Calculated properties

| Compound | Space group | System | Functional | Remark | Ballistic conductance projected onto the N adsorbate, normalized to the total [%] | Proportion of the total ballistic conductance G_bal on the Ti and Si atoms of plane 1 from the top [%] | Proportion of the total ballistic conductance G_bal on the Ti and Si atoms of plane 2 from the top [%] | Proportion of the total ballistic conductance G_bal on the Ti and Si atoms of plane 3 from the top [%] | Proportion of the total ballistic conductance G_bal on the Ti and Si atoms of plane 4 from the top [%] | Proportion of the total ballistic conductance G_bal on the Ti and Si atoms of plane 5 from the top [%] |
|---|---|---|---|---|---|---|---|---|---|---|
| titanium disilicide | Fddd | freestanding 2.98 nm thick membrane with (001) surface orientation, made, shortest axis a, longest axis c, 14 layers of atoms topped by an ordered layer of adsorbed N with areal density 5.1 nm⁻², T = 300 K, J ∥ [11̄0], weighted by projections on atomic spheres | r²SCAN | magnetic here, unlike the bulk, perhaps spuriously; functionals differ widely on its moments | 0.7 | 8.9 | 7.2 | 6.5 | 6.8 | 6.9 |